- Ta-Cr-Ga compound Ta2Cr3Ga (R-3m): r2SCAN elastic constant C11 365 GPa, elastic constant C12 204 GPa, elastic constant C13 137 GPa, elastic constant C33 426 GPa, elastic constant C44 108 GPa, elastic constant C14 13.0 GPa
- Zr-Mn-Fe compound Zr5Mn4Fe (P4/mmm): r2SCAN N_4d(EF) of Zr in states/(eV·Zr atom) 0.80, N_3d(EF) of Mn in states/(eV·Mn atom) 0.77, N_3d(EF) of Fe in states/(eV·Fe atom) 0.62
- Ga6GeTe10 (C2): r2SCAN+rVV10 electron band mass 0.44 m0
- Co-Ni-Pt compound Co3NiPt4 (I4/mmm): r2SCAN bare Drude plasma energy 6.34 eV, lowest principal unscreened plasma frequency 5.64 eV, position of the lowest plasmon resonance 22.68 eV, LSPR quality factor −ε′/ε″ (λ = 633 nm) 0.25, solar energy absorption of an opaque layer 32 %, luminous transmittance of a 10 nm thick film 15 %